Computed values

At the DFT-HSE06 level, interstitial O near the interface of Al2O3 on Si(001) (1.9 Å into the Si from interface 2, the lower (001) face of Si against Al2O3, bonded to 2 Si at charge 0, bonded to 2 Si at charge -2) (remark: one site in one model; shallow levels aren't counted) shows a thermodynamically stable charge state across the entire band gap of Si of 0.00 e.
At the HISS level, a Si dangling bond (backed by three Si, a centre of the Pb family) with Sb in place of the Si near the interface of interface between Si₄O₅N₂ and Si(001) (depth in Si = 0.9 Å, relative to interface 1) (remark: one site in one model; shallow levels aren't counted) shows a thermodynamically stable charge state across the entire band gap of Si of 0.00 e.
At the DFT-r2SCAN level, the Si dangling bond backed by Si_2O, with added NH₂, in the interface region of HfO₂ on a Si(001) substrate (0.6 Å from the bottom HfO₂/Si(001) interface (interface 2), on the Si side) (remark: one site in one model; shallow levels aren't counted; a lower structure may be missing; the passivant also bonds to other atoms; its depth differs with its charge) shows a thermodynamically stable charge state across the entire band gap of Si of 0.00 e.
According to DFT-r2SCAN, a Si dangling bond (Si_3≡Si•) with added O near the HfSiO₄/Si(001) interface (0.6 Å from the bottom HfSiO₄/Si(001) interface (interface 2), on the Si side) (remark: one site in one model; shallow levels aren't counted; a lower structure may be missing; the passivant also bonds to other atoms; includes a wider rearrangement of the stack) has a thermodynamically stable charge state across the entire band gap of Si of -1 e.
According to HISS, O interstitial close to the Si(111)/SiO₂ interface (2.8 Å into the Si from interface 1, bonded to 2 Si at charge 0) (remark: one site in one model; shallow levels aren't counted) has a thermodynamically stable charge state across the entire band gap of Si of 0.00 e.